formula & space group & system & theory & E$_f$ [eV/atom] \\
\hline
Li$_2$BeSiS$_4$ & I$\bar{4}$ & - & HSE06 & -1.2 \\
Ag1 Br6 Cs2 W1 & Fm-3m & - & r2SCAN+rVV10 & -1.1 \\
CuBe$_3$ & R3m & - & PBE & -0.1 \\
MgGe(BO$_3$)$_2$ & P312 & - & r2SCAN & -2.4 \\
BaSr$_2$As$_2$ & I$\bar{4}$2d & - & r2SCAN & -1.3 \\
HoTiSi & P4/nmm & - & r2SCAN & -0.7 \\
CaY2Ni3Sb3 & Imm2 & - & PBE & -0.8 \\
NaLiCl2 & Fd-3m & - & PBE & -1.8 \\
UFeSi$_2$ & P2$_1$/m & - & r2SCAN & -0.4 \\
BaCd$_2$Tl$_2$ & I4/mmm & - & r2SCAN & -0.3 \\
lithium antimonate & R$\bar{3}$ & - & r2SCAN & -1.8 \\
Tl$_3$ScF$_6$ & C2/c & non-spin-polarized & r2SCAN & -2.9 \\
ordered Ge$_{0.5}$Si$_{0.5}$H & P3m1 & - & r2SCAN & 0.1 \\
Pd$_2$Sn & Pnma & - & r2SCAN & -0.5 \\
CrCoRu2P2 & Pmn21 & - & LDA & -0.5 \\
ZrTi$_2$Si$_2$ & I4/mmm & - & r2SCAN & -0.7 \\